PBEsol gives a (010)-oriented surface of orthorhombic BaGe₂Ru₂ (space group Fddd, no. 70) (13.1 Å thick film) a N(E) within ~0.2 eV of EF of 0.637 states/eV per atom.

LDA predicts that the (010) surface of Rh2CuAl8 (space group C2/m) (13.6 Å film) (remark: doubtful: it includes the strain energy of another functional's geometry) has a surface energy of 1.3 J m⁻².

LDA gives Pb substituting for Sb in Au2In2SnSb (space group P-4m2) (1 in 4) a N(E) within ~0.4 eV of EF of 0.420 states/eV per atom.

PBEsol gives a (001)-oriented surface of wolframite-type magnesium molybdate (7.3 Å thick film) an EA of 4.6 eV.

r²SCAN predicts that a (010)-oriented surface of orthorhombic C₅Hf₃Ti₂ (space group Immm, no. 71) (4.5 Å thick film) (remark: doubtful) has a WF of 3.2 eV.

PBEsol gives trigonal Ba₂S₃Sr (space group P3̄m1, no. 164) (remark: without LO-TO splitting) a highest Γ-point phonon frequency of 245 cm-1.

PBEsol gives NaCl-type mercury telluride a N(E) within ~0.4 eV of EF of 0.522 states/eV per atom.

PET-MAD-S 1.6 (machine-learned potential) predicts that orthorhombic AlPd₂Sr (space group Pmmn, no. 59) (remark: without LO-TO splitting) has a highest Γ-point phonon frequency of 303 cm-1.

HSE06+D3(BJ) predicts that an ultrathin sheet of monoclinic In₄S₃Se₃ (space group Pm, no. 6) (1 ML) (remark: doubtful) has an electron effective mass m* of 0.94 mₑ.

HSE12s predicts that a (010)-oriented surface of orthorhombic N₅Sc₄Zr (space group Immm, no. 71) (8.9 Å thick film) (remark: doubtful: it includes the strain energy of another functional's geometry) has a surface energy of 1.5 J m⁻².

MS1 predicts that trigonal Li₂Mn₂Se₆Ti (space group P3̄1m, no. 162) has a N(E) within ~0.4 eV of EF of 0.363 states/eV per atom, a spin polarization ratio near the Fermi energy of 93.15 % and a maximum spin magnetic moment on a single atom of 3.926 Bohr magnetons.

HSE12s predicts that a (110)-oriented surface of orthorhombic HfS₃SeSn (space group Imm2, no. 44) (5.2 Å thick film) has a calculated electronic band gap of 2.0 eV.